formula  method  remark  result  lab value
Im-3m Li(110) on P21/m MoTe2(001)  r2SCAN+rVV10  -  work of separation 1.20 J/m²; shortest distance across 2.58 Å; contact potential -1.35 eV  -
Fm-3m NaH(100) on C2/c Y2GeO5(10-1)  r2SCAN+rVV10 with HSE06 band edges  -  valence offset (film less substrate) 1.96 eV; conduction offset (film less substrate) 0.992 eV  -
PbZrO3/La0.5Y0.5ScO3 on LaScO3(001)  a dielectric-dependent hybrid + spin-orbit coupling  -  hole barrier from the first layer into the second 0.805 eV; theoretical first layer's gap 3.41 eV; theoretical second layer's gap 6.18 eV  -
Pm-3m HfIr3(100) on Amm2 BaTiO3(100)  r2SCAN+rVV10 with HSE06 band edges  this method failed a lab check: a barrier's change between two metals on one substrate  electron barrier 0.417 eV; hole barrier 3.10 eV  -
MgAl₂Se₄(0001) (R3̄m)/NdNbO₄(221̄) (C2/c) interface  r2SCAN+rVV10  -  work of separation 0.516 J/m²; shortest distance across 1.87 Å; interface dipole 0.377 eV  -
Al(111)/corundum-type Al₂O₃(011̄2)  r2SCAN+rVV10 with HSE06 band edges  -  electron barrier 3.14 eV  Al on Al2O3: Schottky barrier for electrons 1.92 eV (film, interface of oxide with deposited Al counterelectrode, internal photoemission)
CdSe(110) (F4̄3m) with a Ti₃B₄(001) (Immm) overlayer  r2SCAN+rVV10 with HSE06 band edges  this method failed a lab check: a barrier's change between two metals on one substrate  electron barrier -0.277 eV; hole barrier 1.67 eV  -
CdP₂(100) (Pna2₁) with a Pt₂Si₃(101̄0) (P6₃/mmc) overlayer  r2SCAN+rVV10 with HSE06 band edges  this method failed a lab check: a barrier's change between two metals on one substrate  electron barrier 0.911 eV; hole barrier 1.21 eV  -
Pnma Mg2SiO4(100) on I41/amd TbPO4(110)  r2SCAN+rVV10 with HSE06 band edges  4f levels left out  valence offset (film less substrate) 0.468 eV; conduction offset (film less substrate) -0.660 eV  -
RuGe(110) (P2₁3) deposited on HfO₂(110) (Fm3̄m)  r2SCAN+rVV10 with HSE06 band edges  -  valence offset (film less substrate) 3.31 eV; conduction offset (film less substrate) -1.57 eV  -
P-62m TaN(10-10) on R3m BaTiO3(11-20)  r2SCAN+rVV10  -  shortest distance across 2.01 Å; interface dipole 0.346 eV  -
AlAsP (68.75% P)/InAlP (18.75% In) interface grown on GaP(001)  HSE06 + spin-orbit coupling  -  electron barrier from the first layer into the second 0.0495 eV; hole barrier from the first layer into the second 0.0803 eV; theoretical first layer's gap 1.94 eV; theoretical second layer's gap 2.07 eV  -